Relaxed structures from a DFT study of the recoil ejection of Br from the surface of initially bare Mo(110), then modified (added Br: 10.7 per nm²)

They can include metastable forms, forms that only their symmetry keeps from distorting, and reference structures, such as a clean host or a free molecule. Many lattices were held, and may come from another functional. Learned potentials proposed many of the starting structures, and made any amorphous part.

A slab (9 Br and 60 Mo atoms), relaxed in r2SCAN with the first 24 atoms held:
69
Lattice="10.4275 0 0 -3.7918 8.0437 0 0 0 25.6" pbc="T T F"
Mo 1.422 0.67 2
Mo 6.636 0.67 2
Mo -0.948 2.011 2
Mo 4.266 2.011 2
Mo 1.896 3.352 2
Mo 7.11 3.352 2
Mo -0.474 4.692 2
Mo 4.74 4.692 2
Mo -2.844 6.033 2
Mo 2.37 6.033 2
Mo 0 7.373 2
Mo 5.214 7.373 2
Mo 0 0 4.223
Mo 5.214 0 4.223
Mo 2.844 1.341 4.223
Mo 8.058 1.341 4.223
Mo 0.474 2.681 4.223
Mo 5.688 2.681 4.223
Mo -1.896 4.022 4.223
Mo 3.318 4.022 4.223
Mo 0.948 5.363 4.223
Mo 6.162 5.363 4.223
Mo -1.422 6.703 4.223
Mo 3.792 6.703 4.223
Mo 6.636 0.67 6.422
Mo -0.948 2.011 6.441
Mo 1.896 3.351 6.422
Mo 4.74 4.692 6.441
Mo -2.844 6.032 6.422
Mo 0 7.374 6.441
Mo 1.422 0.67 6.462
Mo 4.266 2.011 6.461
Mo 7.11 3.352 6.462
Mo -0.474 4.692 6.461
Mo 2.37 6.033 6.462
Mo 5.214 7.373 6.461
Mo 2.843 1.342 8.65
Mo 5.688 2.679 8.647
Mo -1.897 4.023 8.649
Mo 0.948 5.361 8.647
Mo 3.791 6.705 8.65
Mo -3.791 8.042 8.647
Mo 5.214 0 8.697
Mo 8.058 1.342 8.697
Mo 0.474 2.681 8.697
Mo 3.318 4.023 8.697
Mo 6.162 5.362 8.697
Mo -1.422 6.705 8.697
Mo -0.948 2.01 10.794
Mo 4.74 4.691 10.794
Mo 0 7.373 10.794
Mo 1.419 0.67 10.861
Mo 6.635 0.673 10.893
Mo 4.268 2.014 10.853
Mo 1.895 3.354 10.893
Mo 7.107 3.351 10.861
Mo -0.472 4.695 10.853
Mo -2.845 6.035 10.893
Mo 2.367 6.032 10.861
Mo 5.216 7.376 10.853
Br -0.296 0.629 12.83
Br 3.137 0.717 12.823
Br 5.392 3.31 12.83
Br -1.603 3.398 12.823
Br 0.652 5.991 12.83
Br 4.085 6.079 12.823
Br 6.635 0.671 13.562
Br 1.895 3.352 13.562
Br -2.844 6.034 13.562
